[MEAM (force field)] wurtzite AlN [P63mc], +1.5% biaxial strain in the (0001) plane: total energy per atom referenced to zero strain = 4.934 meV/atom, mean biaxial stress (tension positive) = 4.763 GPa
[EAM (force field)] Zr2Ag [I4/mmm, No. 139], +1.5% biaxial strain in the (001) plane (remark: doubtful: it relaxed to a cell whose proportions differ from the given one's by over 8%): lowest zone-centre optic mode frequency (negative when imaginary) = 146.1 cm⁻¹